DFT results

Formula, Symmetry, System, Theory, Remark, Result
W₅VN₆, #187, "neutral W-site vacancy (site 2 of 3), 48 atoms per supercell", PBEsol+DMFT, -, largest lasting moment of a d shell in the paramagnet 0.150 μB; largest instantaneous moment of a d shell 1.734 μB
Al₇P₂AsSb₄, #160, "Sb-site Si (site 1 of 4), 1/16 substitution", DFT-PBEsol, -, calculated gap between filled and empty levels 0.000 eV
ordered PtSe₁.₂₅S₀.₂₅Te₀.₅, #1, -, MACE-MPA-0 (machine-learned potential), doubtful: it includes the strain energy of another functional's geometry, energy of mixing from Pt2Se3Te and Pt2S3Te in the Cm structure 9.340 meV/atom
ordered In₀.₈₇₅Ga₀.₁₂₅Se₀.₆₂₅S₀.₃₇₅, #6, "two-dimensional crystal, 2-layer stack", PBEsol+D3(BJ), -, hole mass (harmonic mean over directions) 3.256 m_e
KGeTe3, P-1, -, PET-OMat-S (machine-learned potential), -, lowest optical phonon at the zone centre (negative if imaginary) 25.18 cm⁻¹
BaSc2S3, P-3m1, "(11-20) surface, 9.5 Å film", DFT-HSE06, doubtful: it includes the strain energy of another functional's geometry, surface energy 0.75 J/m2
Sn2ZnO3, Pmn21, "neutral O vacancy (next to 1 Sn and 2 Zn), 24-atom cell", DFT-r2SCAN, -, calculated widest gap near the Fermi level 0.923 eV; calculated gap between filled and empty levels 0.923 eV
(001)-oriented InPdCa₄ surface, #15, thickness t = 8.4 Å, DFT-r2SCAN, -, surface energy 0.69 J/m2
MnRhCl6, C2, "sheet, 2 layers", MS-PBEl, -, net magnetic moment 0.50 μB/atom
Zr6CN, P-31c, -, r2SCAN+rVV10, -, density of states within about 0.4 eV of the Fermi level 0.814 states/eV per atom
Co₃Ru₃NbTa, #115, -, DFT-PBEsol, -, formation energy -0.19 eV/atom
Y₂SbTe, #123, -, DFT-PBEsol, -, bulk modulus 68 GPa
Ga₂PdRu, -, "(110) thin film, around 9 angstroms thick, outermost gallium swapped out for aluminum", rev-vdW-DF2, -, calculated band gap 0.00 eV
Zn₈Pd₆MnTi, #139, -, PBEsol+DMFT, -, largest lasting moment of a d shell in the paramagnet 3.282 μB; largest instantaneous moment of a d shell 3.457 μB
In₃AuTi₄, #123, "In-site Al (site 2 of 2), 1/12 substitution", DFT-PBEsol, -, substitution energy -0.26 eV
ordered K₀.₅Na₀.₅CdSb, #164, -, PET-OMAD-S (machine-learned potential), -, bulk modulus 23 GPa
Mn5Ga6, Immm, "(010) surface, 9.2 Å film", DFT-r2SCAN, -, mean distance to the nearest neighbour 2.582 Å; distance between the film's outermost nuclei 9.182 Å; shortest distance between two atoms 2.508 Å
Sr2PdZn3Ga4, C222, "Sn substituting for Zn (5-fold site), 1 in 9", DFT-HSE06, -, substitution energy -0.09 eV
(010)-oriented TlAgS surface, #62, thickness t = 4.3 Å, MS0, doubtful: it includes the strain energy of another functional's geometry, surface energy 0.20 J/m2
(100)-oriented Cu₂CaGeSe₄ surface, #121, thickness t = 6.1 Å, DFT-HSE06, -, surface energy 0.56 J/m2
CsSnBiI6, P-31c, -, PET-OMAD-S+D3(BJ) (machine-learned potential), doubtful: it relaxed to a cell whose proportions differ from the given one's by over 8%, volume 45.3 Å³/atom
Ga₄AlBN₄BiSb, #8, -, DFT-r2SCAN, -, mean distance from Sb to its 4 nearest neighbours 2.585 Å; mean distance from Bi to its 4 nearest neighbours 2.599 Å
IrFe₂Zr₃, #123, "Ir-site Cu, 1/4 substitution", DFT-r2SCAN, -, density of states within about 0.4 eV of the Fermi level 0.619 states/eV per atom; spin polarisation near the Fermi level 10.79 %; net spin moment of the cell 4.089 μB; largest spin moment on one atom 1.434 μB
Y3AlN, Cmcm, -, PET-MAD-S 1.6 (machine-learned potential), -, volume 22.2 Å³/atom
Ni₂VTiSi₄, #139, -, DFT-r2SCAN, -, volume 12.1 Å³/atom
VRh5, Cmmm, "(010) surface, 22.5 Å film", rev-vdW-DF2, -, work function 5.08 eV
Mg₅Ca₃C₁₆, #69, -, PET-OMAD-S (machine-learned potential), -, highest zone-centre vibration of the computed cell 1936 cm⁻¹
VMoW₂Te₈, #156, "Te-site Sb (site 3 of 8), 1/24 substitution", DFT-HSE06, "doubtful: the moment doesn't fit the electron count, so bands are partly filled on this k-mesh", calculated gap between filled and empty levels 0.000 eV; net spin moment of the cell 5 μB; largest spin moment on one atom 1.927 μB
MoNb₅Ta₂AsP₇, #8, middle one of the dopant pairs, SevenNet-0 (machine-learned potential), -, interaction energy of the pair (negative for attraction) 0.008 eV
(010)-oriented Zn₂CdS₃ surface, #9, thickness t = 5.9 Å, DFT-HSE06, -, calculated band gap 3.17 eV
(001)-oriented Au₃Sc surface, #59, thickness t = 5.0 Å, DFT-PBEsol, doubtful, density of states within about 0.2 eV of the Fermi level 0.503 states/eV per atom
(100)-oriented ZnNiPt₂ surface, #139, thickness t = 9.7 Å, TM, -, work function 5.06 eV